[PET-OMAD-S (machine-learned potential)] HgSeSn2Te2 (P-3m1): bulk modulus = 50 GPa